DFT results

When WC-type MoP is calculated with r²SCAN, the density ρ is 7.31 g cm⁻³, the energy relative to the most stable decomposition products is -114 meV/atom, the cohesive energy per atom is 5.22 eV atom⁻¹ and the Fermi-level density of states is 0.37 per eV per atom. Experiment gives it a density of 7.34 g/cm³.
We ran r²SCAN on NaMgScWO6 (P21, no. 4) and found that its E_f is -2.86 eV atom⁻¹.